DFT results

With GGA-PBE, we obtain for Si (silicon) [Ia-3, #206] an a of 6.660 Å, a density ρ of 2.526 g/cm³, an average nearest-neighbor distance of 2.334 Å, a shortest Si–neighbor distance in the first coordination shell of 2.334 Å and a first-shell Si bond distance (max.) of 2.397 Å. When Si (Ia-3) is measured, a = 6.636 Å (bc8) and the density is 2.559 g/cm³ (Si-III (gamma), cubic, metastable, after pressure release).

With GGA-PBE, we obtain for BaCrO2 [P4/mmm] (-2% biaxial strain in the (001) plane) an a of 3.912 Å, a lattice constant c of 4.002 Å, a density ρ of 6.002 g/cm³, an average nearest-neighbor distance of 2.166 Å, a shortest Ba–neighbor distance in the first coordination shell of 2.798 Å and a first-shell Ba bond distance (max.) of 2.798 Å.

Calculations on CaZnFe4O8 [R3m] with GGA-PBE yield an a of 5.945 Å, a lattice constant c of 15.48 Å, a density ρ of 4.802 g/cm³, an average nearest-neighbor distance of 1.971 Å, a shortest Fe–neighbor distance in the first coordination shell of 1.915 Å and a first-shell Fe bond distance (max.) of 2.219 Å.

With GGA-PBEsol, we obtain for W2Mn3Si [P63/mmc] (spins ferromagnetic) an a of 4.734 Å, a lattice constant c of 7.648 Å, a density ρ of 12.54 g/cm³ and an average nearest-neighbor distance of 2.456 Å.

Calculations on KNaZn2F6 [Fm-3m] with GGA-PBE yield an a of 8.177 Å, a density ρ of 3.728 g/cm³, an average nearest-neighbor distance of 2.214 Å, a shortest K–neighbor distance in the first coordination shell of 2.891 Å and a first-shell K bond distance (max.) of 2.891 Å.

Calculations on SnSi₂Ge₃ [Cc, #9] (-0.75% equibiaxial strain in (001)) with r²SCAN yield an a of 6.954 Å, a b of 12.07 Å, a lattice constant c of 7.009 Å, a density ρ of 4.693 g/cm³, an average nearest-neighbor distance of 2.421 Å and a shortest Sn–neighbor distance in the first coordination shell of 2.599 Å.

Calculations on HfAsI [P3m1, #156] (+2% equibiaxial strain in (0001)) with PBE+D3(BJ) yield an a of 3.932 Å, a lattice constant c of 6.307 Å, a density ρ of 7.479 g/cm³, an average nearest-neighbor distance of 2.749 Å, a shortest As–neighbor distance in the first coordination shell of 2.610 Å and a first-shell As bond distance (max.) of 2.610 Å.

With GGA-PBEsol, we obtain for VYAs₂ [P4/mmm, #123] (+1.5% equibiaxial strain in (001)) an a of 3.921 Å, a lattice constant c of 5.415 Å, a density ρ of 5.779 g/cm³, an average nearest-neighbor distance of 2.708 Å, a shortest Y–neighbor distance in the first coordination shell of 2.708 Å and a first-shell Y bond distance (max.) of 2.772 Å.